Simulation summary

Task: estimate the CCSD(T)//ωB97X-D3(BJ) result for the gas-phase protolysis Al(CH3CH(CH3)O)(CH3)2 + HCl → Al(CH3)2Cl + CH3CH(CH3)OH.
Answer: reaction enthalpy at 298 K -25.1 kJ/mol

Q: What does transition-state theory on rev-vdW-DF2//r2SCAN+rVV10 give for the reaction O-[C6H15Si]* + MoCl5 → O-MoCl4* + [C6H15Si]Cl at a full inhibitor layer of butyl(dimethylamino)dimethylsilane (bound by SiMe2(nBu)(NMe2) + H* → SiC6H15* + C2H7N; 2.1 per nm²) on a-SiO2 with a surface OH coverage of 4.1 per nm² (cell footprint 1.45 nm², gas pressure set to 10 Pa) (remark: not checked against measurements; an unconfirmed saddle; one patch of a glass that a learned potential made; the slab has a lower form; with estimated vibrations)?
A: The log10 of the rate constant of the reaction from the adsorbed state in s⁻¹ (400 °C) is -5.4.

Task: estimate the r²SCAN result for Ti-site Ga in amorphous Ti42C17N41 (mean across local environments, one per site) (remark: a learned potential made the glass).
Answer: Bader charge of Ga 1.51 e, Bader volume of Ga 9.2 Å³, magnetic moment of Ga 0.0 μB and distance from Ga to its nearest atom 1.91 Å

Q: What does r²SCAN give for the F_O defect in a-In-Zn-O (In/Zn = 1/1) (charge -1, as a fluoride ion, with two electrons trapped near it, with F bonded to In at 2.15 Å, In at 2.20 Å) (remark: a learned potential made the glass; in a larger cell the conduction band may take its electrons; the ion has left its site, so it's more like an interstitial near a neutral vacancy)?
A: The highest harmonic wavenumber of the defect's atoms, with the host held is 392 cm-1 and the Bader charge of that F is -0.80 e.

Q: What does optB88-vdW//rev-vdW-DF2 give for CrB-type NiB (remark: not checked against measurements)?
A: The energy of formation is -0.19 eV/atom.
As measured, it has a formation enthalpy of -46.4 kJ/mol, or -0.24 eV/atom (orthorhombic, 298 K).

Q: What does one-shot HSE06 on r2SCAN+rVV10 orbitals and geometries give for a free-standing (011) film of 5 cation layers cut from monoclinic (P21/c) Hf0.5Zr0.5O2 (Hf and Zr in alternate planes, bare) (remark: not checked against measurements)?
A: The surface energy (mean of both faces) is 1.68 J/m2 and the energy relative to the bulk monoclinic (P21/c) phase is 789.6 meV per cation.

Task: estimate the rev-vdW-DF2 result for the reaction cyclo[CH(CH(CH3)2)CH2CH2CH(CH3)CH2CH2]* → cyclo[C(CH(CH3)2)CH2CH2CH(CH3)CH2CH2]* + H* on Ru(10-11) (remark: a lower path, on which other bonds change too, may exist).
Answer: C-H distance in the transition state (breaking bond) 1.63 Å, magnitude of the transition state's imaginary frequency (rigid slab) 765 cm-1, net Bader charge on the adsorbate in the transition state -0.12 e and zero-point correction to the forward barrier -0.18 eV

Task: estimate the HSEsol result for the Li-Si pair (Li_Zn–Si_Ga) in monoclinic InGaZnO4 [No. 10] (chemically ordered cations, lowest-energy relaxed structure in each charge state) (remark: not checked against measurements).
Answer: relaxation volume (charge +1, Fermi level at the valence band top) -1.6 Å³ and relaxation volume (charge +1, Fermi level at the conduction band bottom) 2.1 Å³

Task: estimate the HSE06 result for wurtzite Al0.67Sc0.33N with Ca on 8.33% of the cation sites and Si on 8.33% of the cation sites (stress-free, one quasi-random Al24Sc16Si4Ca4N48 cell, single domain) (remark: the same calculation in r2SCAN+rVV10 missed its lab check).
Answer: piezoelectric constant d33 23.3 pm/V, piezoelectric constant d31 -8.5 pm/V, piezoelectric constant d15 -2.7 pm/V and piezoelectric constant d33,f of a clamped film (along c) 12.30 pm/V

Q: What does rev-vdW-DF2 give for Ni(cyclo[CCHCHCHCH])(NO) on Ni(111) (remark: a ligand is bound by another atom than usual)?
A: The shortest bond from adsorbate Ni to surface Ni is 2.43 Å, the shortest bond from adsorbate C to surface Ni is 1.98 Å, the shortest bond from adsorbate N to surface Ni is 1.83 Å, the Ni-C bond length within the adsorbate is 1.89 Å, the longest C-C bond length within the adsorbate is 1.48 Å and the Ni-O bond length within the adsorbate is 1.92 Å.

Q: What does r2SCAN+rVV10 give for the reaction [C5H7O2]* + Hf(NEtMe)4 → NEtMe* + [C5H7O2]Hf(NEtMe)3* (Hf(NEtMe)4 = tetrakis(ethylmethylamido)hafnium) at a full inhibitor layer of acetylacetone (enol) (bound by Hacac → C5H7O2* + ½ H2; 2.7 per nm²), less one molecule per cell, on clean Cu(111) (1.48 nm² surface unit cell) (remark: not checked against measurements; a product has no bond to the surface, and might desorb)?
A: The reaction energy (from the separated reactants to the adsorbed products) is -1.98 eV.

Task: estimate the r²SCAN result for an O atom (bonded to 1 In and 3 Zn; 3.33 Å from the defect) at interstitial H (charge -1; as a hydroxyl; nearest metals Zn at 2.2 Å, Zn at 2.4 Å, Zn at 2.4 Å, Zn at 2.4 Å and Zn at 2.4 Å) in amorphous ternary oxide containing indium and zinc in a mole ratio of 1 to 3 (remark: not checked against measurements; a learned potential made the glass; it may ionize in a larger cell; metals trap two of the electrons, and in HSE06 such forms are almost never as stable as charge +1; without the cell's charged background, about 0.2 eV higher per unit of positive charge; with the core hole its sign may differ).
Answer: initial-state O 1s binding-energy shift (relative to its element's mean in the defect-free film) -0.27 eV and initial-state O 1s binding-energy shift (relative to the same atom without the defect) -0.53 eV

Task: estimate the r2SCAN-D4/SMD//B3LYP-D4 result for the aqueous cleavage of the Sc-N bond of Sc(OH)2(H2O)-NHSc(OH)2(H2O) (a cluster model of ScN) by HF2⁻ (3 further explicit waters, etchant at 1 mol/L, a path on which the metal first binds the new group) (remark: this method missed its lab check; includes the metal's uptake of water; the metal may hold too few waters; forms with a further bridge, which can be much lower, were left out).
Answer: Gibbs energy of the reactant complex relative to the separated reactants (25 °C) -78.1 kJ/mol, Gibbs energy of the first transition state relative to the separated reactants (Sc-F forms, 25 °C) -58.5 kJ/mol, Gibbs energy of the first intermediate relative to the separated reactants (with the bond whole and a new group other than water on the metal, 25 °C) -109.7 kJ/mol, Gibbs energy of the second transition state relative to the separated reactants (Sc-F forms, 25 °C) -67.6 kJ/mol, Gibbs energy of the second intermediate relative to the separated reactants (with the bond whole and a new group other than water on the metal, 25 °C) -128.6 kJ/mol and Gibbs energy of the third transition state relative to the separated reactants (Sc-N breaks and H transfer, 25 °C) -85.8 kJ/mol

Task: estimate the PBEsol result for randomly placed Pt atoms on Ni sites in orthorhombic NiSi [No. 62] (concentration 6% on the nickel sublattice, 3.1 per 100 sites overall).
Answer: typical distance from Pt to the nearest Pt 4.21 Å, typical distance from Pt to the nearest Ni 2.68 Å, typical distance from Pt to the nearest Si 2.37 Å, typical distance from Ni to the nearest Ni 2.65 Å, typical distance from Ni to the nearest Si 2.27 Å and typical distance from Si to the nearest Si 2.64 Å

Q: What does PBEsol give for diffusion of the Mo vacancy along the (103)[010] symmetric tilt grain boundary in C11b MoSi2 (remark: not checked against measurements)?
A: The segregation energy from the same defect in bulk MoSi2 (negative if bound) is -0.88 eV.

Q: What does LDA give for vacancy-compensated Y-doped Pca2₁ HfO2, Y on 6.25% of cation sites and vacancies on 1.56% of O sites (Hf30Y2O63 SQS (one configuration), (001) film, in-plane strain -3% biaxial, single domain, long axis labelled 1, polarization axis labelled 3 with its sense taken from the fluorite parent) (remark: not checked against measurements)?
A: The elastic constant C11 is 480 GPa, the elastic constant C22 is 403 GPa, the elastic constant C33 is 445 GPa, the elastic constant C23 is 166 GPa, the elastic constant C13 is 168 GPa and the elastic constant C12 is 232 GPa.

Task: estimate the r2SCAN on r2SCAN+rVV10 geometries result for a Br atom (no bond to the surface; accepting 2 H bonds from O) of reacted HBr (split into Br (with no bond to the surface) and H (on O)) on TiN(111) slab capped by a complete O plane in place of the next N plane, with one O–H bond per three capping O atoms (surface concentration Γ = 1.08 nm⁻²) (remark: an idealized termination; other products may be lower).
Answer: Bader charge of Br (ground state) -0.64 e, Bader charge of Br (with the core hole, counting its charge) 0.07 e and adsorbate's gain of Bader electrons with the core hole (which overstates the charge transfer) 0.29

Task: estimate the DD-r2SCAN result for a N vacancy defect (Vac_N) in orthorhombic Si2N2O [No. 36] (most stable geometry for each charge state) (remark: the same atoms are lower as another defect; the supercell may bias an open shell's anisotropy; not checked against measurements).
Answer: lowest principal value of the elastic dipole (positive if it expands the crystal) (charge 0) -15.2 eV, middle principal value of the elastic dipole (positive if it expands the crystal) (charge 0) -0.6 eV and highest principal value of the elastic dipole (positive if it expands the crystal) (charge 0) 4.3 eV

Task: estimate the HISS result for the N-H pair (N_O–H_i) in monoclinic HfO2 [No. 14] (O site with 3 Hf ligands, mean bond length 2.08 Å, net spin moment 1 μB when the charge is +3 and 0 μB when it is +2, metastable geometry at charge +3) (remark: it has rearranged away from the named sites; one charge is never the lowest (negative U); the pair isn't bound at some charges; the host also self-traps holes; such barriers missed their lab check, and real ones can be far lower).
Answer: classical capture barrier from the configuration-coordinate curves (hole capture at charge +2) 0.05 eV and Marcus capture barrier (hole capture at charge +2) 0.05 eV

Task: estimate the r2SCAN+rVV10//rev-vdW-DF2 result for CH3CCHC(CH2)O(a) → CH3CCHC(CH)O(a) + H(a) on the Mo(321) facet (remark: not checked against measurements).
Answer: reaction energy (each species adsorbed separately) -0.44 eV

Q: What does DD-PBE0 on HSE06 geometries give for the O-vacancy pair (O_C–Vac_Si) in 4H-SiC (4H polytype, charge -1, spin 1/2, on the hexagonal site of C and the quasi-cubic site of Si, about C1 symmetry, nucleus: Si with 4 C at 1.84 to 1.90 Å, 1.84 Å from the atom with the most spin) (remark: the isotropic part lacks core polarization)?
A: The isotropic ²⁹Si hyperfine coupling a is 26.9 MHz and the axial ²⁹Si hyperfine coupling b (A∥ = a + 2b) is -1.25 MHz.

Task: estimate the LAK on r2SCAN geometries result for an In atom (bonded to 5 O at 2.09 to 2.23 Å) in amorphous ternary oxide containing indium and gallium in a mole ratio of 3 to 1 (defect-free, melt-quenched sample 3) (remark: such values missed their lab check, which had only other elements; a learned potential made the glass).
Answer: quadrupole coupling C_Q of ¹¹⁵In -117 MHz

Task: estimate the PBE0-D3(BJ)//ωB97X-D3(BJ) result for gaseous SbH2(SiH3) (name: dihydrido(silyl)antimony) (remark: not checked against measurements).
Answer: vertical ionization energy 9.22 eV and adiabatic ionization energy 8.55 eV

Q: What does transition-state theory on HSE06-D3(BJ)//r2SCAN+rVV10 give for MoO2Cl2 adsorbed on a full inhibitor layer of trimethoxy(propyl)silane (bound by Si(nPr)(OMe)3 + H* → SiC5H13O2* + CH4O; 1.6 per nm²), less one molecule per cell, on a-Ta2O5 with a surface OH coverage of 4.7 per nm² (1.27 nm² surface unit cell) (remark: not checked against measurements; one patch of a glass that a learned potential made; the slab has a lower form; with estimated vibrations)?
A: The Arrhenius activation energy of molecular desorption (400 °C) is 1.29 eV, the log10 of the rate constant of molecular desorption in s⁻¹ (250 °C) is 5.4, the log10 of the rate constant of molecular desorption in s⁻¹ (400 °C) is 8.1 and the log10 of the rate constant of molecular desorption in s⁻¹ (550 °C) is 9.9.